DFT results

We ran r2SCAN on Rh₂Ti₃Zn₃ in P6̄2m and found that its imaginary part of the interband dielectric function at 3 eV is 17 and its imaginary part of the interband dielectric function at 5 eV is 11.